DFT results

[rev-vdW-DF2] Co/Si-terminated CoSi₂(110) with one Co atom 1.9 Å below the surface replaced by Ti, Ti relaxes off the site (remark: this method missed its lab check on pure metals; metastable, as the impurity lies lower away from the site; reference state: metastable, as the impurity lies lower away from the site): ΔE_seg (this site minus the equivalent site at 3.8 Å depth) = -0.63 eV
[r2SCAN] osmium (Os) (space group P6₃/mmc, hexagonal), substitutional Ca solute on the Os site at the (0001) deformation fault (I2) (remark: not checked against measurements; the reference site may not be converged): segregation energy at the site closest to the fault plane (negative = bound) = -1.217 eV
[PBEsol on r2SCAN geometries] titanium disilicide (TiSi₂) (space group Fddd, orthorhombic), Ge_Ti at the (001) stacking fault, with a shift of 1/4[110], axes b < a < c (remark: not checked against measurements): segregation energy E_seg on the site near the fault with the lowest r2SCAN energy, which this method does not place lowest, negative when bound = -0.260 eV
[r2SCAN] carbon (C) (space group Fd-3m, cubic), In_C at the (111) intrinsic stacking fault, charge 0, with its carrier, as in a heavily doped crystal (remark: not checked against measurements): segregation energy at the site closest to the fault plane (negative = bound) = -0.974 eV
[RPBE on r2SCAN geometries] hafnium (Hf) (space group P6₃/mmc, hexagonal), (0001) intrinsic stacking fault of type I2 with an N interstitial (remark: not checked against measurements): ΔE_seg, most favourable site in the fault, negative values favouring segregation = -0.006 eV
[r2SCAN (VASP)] gallium antimonide (GaSb) (space group F-43m, cubic), substitutional O on the Sb sublattice at an anti-phase boundary on (110), charge +1 (remark: not checked against measurements; the charge may not stay on the guest; may be too low, as whole planes slid): segregation energy at the site closest to the fault plane (negative = bound) = 0.060 eV, segregation energy at the lowest-energy site near the fault (negative = bound) = -0.065 eV
[rev-vdW-DF2] substitutional Sb at a top-layer Al site of the Al-terminated NiAl(100) surface (remark: this method missed its lab check on pure metals; run without spin, though it may be magnetic; metastable, as the impurity lies lower away from the site): ΔE_seg (this site minus the equivalent site at 5.7 Å depth) = -2.35 eV
[BEEF-vdW on rescaled rev-vdW-DF2 geometries] single Ru-for-Si substitution in the surface plane of Ti₅Si₃(0001) with mixed Si/Ti termination (remark: the same calculation in rev-vdW-DF2 missed its lab check on pure metals; reference state: run without spin, though it may be magnetic): ΔE_seg (this site minus the equivalent site at 5.1 Å depth) = -0.60 eV
[r2SCAN+rVV10 on rescaled rev-vdW-DF2 geometries] Co/Si-terminated CoSi(100) with one Co atom 0.1 Å below the surface replaced by Ir (remark: the same calculation in rev-vdW-DF2 missed its lab check on pure metals; the slab may have a lower magnetic state): ΔE_seg (this site minus the equivalent site at 4.3 Å depth) = -0.74 eV
[PBEsol on rescaled r2SCAN geometries (VASP)] silver (Ag) (space group Fm-3m, cubic), Zn substituting for Ag at the (111) coherent twin boundary (remark: not checked against measurements): segregation energy at the site closest to the fault plane (negative = bound) = -0.015 eV
[PBEsol on rescaled r2SCAN geometries (VASP)] boron phosphide (BP) (space group F-43m, cubic), C substituting for B at the (111) coherent twin boundary, a rotation twin, charge +1 (remark: not checked against measurements; uncertain by about 0.005 eV from the potential step across the fault): dopant segregation energy at the site closest to the fault plane, taken from the side of the polar fault with the lower dopant energy, negative values meaning segregation is favored = 0.041 eV, minimum segregation energy over sites near the planar fault, for the side of the polar fault on which the defect has the lower energy, negative if bound to the fault = 0.014 eV
[RPBE on rescaled rev-vdW-DF2 geometries] single Pd-for-Ta substitution 0.6 Å deep in the N-terminated ε-TaN(10-11) slab (remark: the same calculation in rev-vdW-DF2 missed its lab check on pure metals; reference state: metastable, as a structure with a displaced host atom lies over 1 eV lower): ΔE_seg (this site minus the equivalent site at 3.7 Å depth) = -3.51 eV
[r2SCAN (VASP)] aluminum nitride (AlN) (space group F-43m, cubic), Ga_Al at the (111) intrinsic stacking fault, charge 0 (remark: not checked against measurements): segregation energy at the site closest to the fault plane (negative = bound) = 0.068 eV, segregation energy at the lowest-energy site near the fault (negative = bound) = 0.001 eV, change in the fault energy per 1% of sites (of the Al sites, estimated for a dilute random solution) = 2.0 mJ/m²
[RPBE on r2SCAN geometries] hafnium nitride (HfN) (space group Fm-3m, cubic), V substituting for Hf at the cation-centred (111) coherent twin boundary (remark: not checked against measurements; this method finds another magnetic state): segregation energy at the site closest to the fault plane (negative = bound) = 0.555 eV, segregation energy at the lowest-energy site near the fault (negative = bound) = 0.063 eV